Simulation summary

r2SCAN predicts that EuPdGe3 (I4mm) has a cell volume per atom of 20.1 Å³ per atom.
r2SCAN gives LaCo6Ge6 (P6/mmm) a cell volume per atom of 14.0 Å³ per atom.
r2SCAN predicts that Mg4Pd7Au (P-1) has a N(EF) of 0.35 per eV per atom.
r²SCAN+rVV10 predicts that ordered Ba3Sb1.5As0.5 (P21/c) has a mean Bader atomic volume of barium of 34.8 Å3, a mean Bader atomic volume of antimony of 66.2 Å3 and a mean Bader atomic volume of arsenic of 49.6 Å3.
r2SCAN gives YCu2Ga3 (C2/m) a n(Ga 4p) per atom summed over filled states of 2.4 and a DOS-weighted average of E − EF over occupied Ga 4p states of -3.49 eV.
r2SCAN gives Ti6GaC4 (Cmcm) an elastic constant C11 of 400 GPa, an elastic constant C12 of 115 GPa, an elastic constant C13 of 106 GPa, an elastic constant C22 of 373 GPa, an elastic constant C23 of 107 GPa and an elastic constant C33 of 350 GPa.
r2SCAN predicts that CsHgBeF6 (C2) has a calculated Eg^dir of 0.83 eV and a calculated Eg (with SOC) of 0.72 eV.
r2SCAN predicts that Ag6GaSb (P4/mmm) has a mean interband ε″ (800–2500 nm) of 41.